DFT results

| compound | space group | system | theory | smallest ħω of the three localized Ar modes in a rigid host lattice [meV] | ħω_2 of Ar in the frozen host (ω1 ≤ ω2 ≤ ω3) [meV] | highest vibrational mode energy ħω of Ar (host atoms fixed) [meV] |
|---|---|---|---|---|---|---|
| iridium monosilicide | Pnma | argon hopping between interstitial positions, on the way Ar takes a site of Si and pushes that atom out, at the highest saddle for diffusion in three dimensions, Ar next to 5 Ir and 4 Si, host Si/Ir displaced off the lattice sites | DFT-r2SCAN | 23 | 26 | 40 |